Simulation summary

formula & symmetry & system & theory & defect formation enthalpy ΔHf [eV] \\
\hline
In8Se7S & P3m1 & neutral S-on-Se antisite (site 7 of 7), 48-atom cell, from the pure elements & r2SCAN+D3(BJ) & -0.18 \\
Ta4Nb3W & P4/mmm & V_Ta (q = 0) (14-fold site), 32-atom cell, chemical potentials of the pure elements & r²SCAN & 3.97 \\